Calculated properties

PuOF2 (space group C2/c, no. 15) was studied in r2SCAN+U, where its magnetic moment per atom equals 1.00 μB/atom.
Within r2SCAN+U, Cu3Mn(PO4)4 (space group Pm) is found to have an E_VBM − E_VBM(opposite spin) of 0.10 eV and an absolute difference between majority- and minority-spin CBM energies of 0.43 eV.
TbTiSi (space group P4/nmm, no. 129) was studied in DFT-r2SCAN, where its average Bader volume per Tb atom equals 19.4 Å³, its average Bader volume per Ti atom equals 13.6 Å³ and its average Bader volume per Si atom equals 29.4 Å³.
MgFe4B4 (space group P42/n) was studied in DFT-r2SCAN, where its maximum ρλ over the transport axes equals 210 ×10⁻¹⁶ Ω m².
Within DFT-r2SCAN, VPd4Al (space group P4/mmm, no. 123) is found to have a magnitude of e²qQ/h at the Al site of 4.19 MHz and a frequency of the uppermost Al NQR line of 1.26 MHz.
Mg5Cu (space group C2/m, no. 12) was studied in DFT-r2SCAN, where its E_f equals 0.01 eV per atom.
Pb2YSbO6 (space group C2/m, no. 12) was studied in DFT-r2SCAN, where its formation energy relative to the convex hull equals 21 meV per atom, its cohesive energy per atom equals 4.99 eV per atom, its density equals 8.35 g/cc and its formation energy E_f calculated with spin–orbit coupling (SOC) equals -1.989 eV per atom.
Within DFT-r2SCAN, Pd4Cu5Sb (space group P-1, no. 2) is found to have a computed bandgap of 0.00 eV.